DFT results

According to rev-vdW-DF2, BH overlayer on Rh(111) (periodic surface cell of 1.01 square nanometres) has a work function at an adsorbate density of 1.0 nm⁻² of 5.47 eV, a mean atoms-in-molecules (Bader) net charge per adsorbate at 1.0 per square nanometre of 0.23 e, a work function at an adsorbate density of 4.0 nm⁻² of 5.56 eV, a mean atoms-in-molecules (Bader) net charge per adsorbate at 4.0 per square nanometre of 0.26 e, a work function at an adsorbate density of 6.0 nm⁻² of 5.61 eV and a mean atoms-in-molecules (Bader) net charge per adsorbate at 6.0 per square nanometre of 0.27 e.

According to rev-vdW-DF2, an adlayer of CH3CH(CH2)CH3 on Al/Sc-terminated Al3Sc(111) (1.16 nm² cell) (remark: the surface itself rearranges; a forced packing, past saturation) has a work function at an adsorbate density of 6.0 nm⁻² of 3.55 eV and a mean atoms-in-molecules (Bader) net charge per adsorbate at 6.0 per square nanometre of -0.74 e.

At the r²SCAN level, a free-standing (110) slab, 1.09 nm thick, of cubic iridium (Ir) (space group Fm3̄m) (8 atomic layers thick, top surface covered by an ordered oxygen overlayer at 9.5 atoms nm⁻²) (remark: this method missed its lab check on elements' work functions) shows a (Φ_top + Φ_bottom)/2 of 6.08 eV.

According to r2SCAN on rescaled PBEsol geometries, an isolated [110] wire in vacuum, 1.26 nm in diameter, of cubic platinum (Pt) (space group Fm3̄m) (23 atoms in one repeat length) (remark: this method missed its lab check on elements' work functions) has a workfunction ϕ of 5.52 eV.

According to r2SCAN+rVV10, a lone Cd atom on free-standing graphene with a V3 trivacancy (adsorption configuration, supercell of 69 atoms excluding the adatom) has a φ on the metal-atom side of 3.92 eV.

According to r2SCAN+rVV10, an Al(100) substrate with a pseudomorphic Ir coating (3-ML overlayer) has an electronic work function (EWF) of 5.81 eV, a nearest-neighbour distance between first-layer atoms and substrate Al atoms of 2.56 angstrom, a top-layer spin magnetic moment per atom (Hirshfeld, absolute value) of 0.00 μ_B and an E_d − E_F of the surface layer of -2.04 eV.

According to rev-vdW-DF2, atomic bromine adsorbed as a layer on Si-terminated Mo₅Si₃(110) (periodic surface cell of 1.01 square nanometres) has a work function at an adsorbate density of 8.0 nm⁻² of 5.29 eV, a mean atoms-in-molecules (Bader) net charge per adsorbate at 8.0 per square nanometre of -0.50 e, a work function at an adsorbate density of 9.0 nm⁻² of 5.21 eV and a mean atoms-in-molecules (Bader) net charge per adsorbate at 9.0 per square nanometre of -0.47 e.

At the r2SCAN+rVV10 level, an Ir(100) substrate with a pseudomorphic Fe coating (2-ML overlayer) shows an electronic work function (EWF) of 4.14 eV, a nearest-neighbour distance between first-layer atoms and substrate Ir atoms of 2.61 angstrom, a Bader partial charge per atom in the first layer of 0.30 e, a top-layer spin magnetic moment per atom (Hirshfeld, absolute value) of 3.25 μ_B and an E_d − E_F of the surface layer of -1.64 eV.

According to rev-vdW-DF2, an adlayer of HCOO on Ni(111) (0.85 nm² cell) (remark: the surface itself rearranges; at best metastable in rev-vdW-DF2; a forced packing, past saturation) has a work function at an adsorbate density of 11.8 nm⁻² of 7.17 eV and a mean atoms-in-molecules (Bader) net charge per adsorbate at 11.8 per square nanometre of -0.52 e.

According to rev-vdW-DF2, N(CH₃)₂/t-MoSi₂(112), Si-terminated surface (periodic surface cell of 1.24 square nanometres) has a work function at an adsorbate density of 0.8 nm⁻² of 4.23 eV, a mean atoms-in-molecules (Bader) net charge per adsorbate at 0.8 per square nanometre of -0.73 e, a work function at an adsorbate density of 1.6 nm⁻² of 4.01 eV, a mean atoms-in-molecules (Bader) net charge per adsorbate at 1.6 per square nanometre of -0.74 e, a work function at an adsorbate density of 2.4 nm⁻² of 3.90 eV and a mean atoms-in-molecules (Bader) net charge per adsorbate at 2.4 per square nanometre of -0.74 e.

According to r2SCAN+rVV10, Br/NiSi(010) (coverage 7.1 atoms nm⁻², clean starting surface, Pnma cell with b shortest) (in-plane supercell area: 1.13 nm2) (remark: a rebuilt layer, which a real surface needn't reach; the starting surface has a lower form) has an electronic work function of 5.13 eV and a modification-induced work function change, ΔΦ of 0.34 eV.

At the rev-vdW-DF2 level, an adlayer of cod on Ru(0001) (1.59 nm² cell, cod: 1,5-cyclooctadiene) (remark: lies above a mixture of thinner and denser layers in rev-vdW-DF2) shows a work function at an adsorbate density of 2.5 nm⁻² of 3.34 eV and a mean atoms-in-molecules (Bader) net charge per adsorbate at 2.5 per square nanometre of -0.48 e.